r²SCAN+rVV10 on rescaled r²SCAN geometries run on Si2Ti [Cmcm], V_Si–F complex, lowest-energy Si site, F coordinated by 3 Ti and 3 Si (remark: not checked against measurements) finished: binding energy Eb between the vacancy and the F interstitial (zero-point vibrations omitted, positive if binding is favourable) = 2.44 eV, Eb(F–vacancy) for interstitial F (positive = bound, incl. r²SCAN ZPE) = 2.45 eV
r²SCAN+rVV10 on rescaled r²SCAN geometries run on Pd2Si [P-62m], V_Si–F complex, the lowest of the inequivalent Si sites, F next to 1 Si, host Si displaced off the lattice sites (remark: not checked against measurements) finished: binding energy Eb between the vacancy and the F interstitial (zero-point vibrations omitted, positive if binding is favourable) = 0.77 eV, Eb(F–vacancy) for interstitial F (positive = bound, incl. r²SCAN ZPE) = 0.78 eV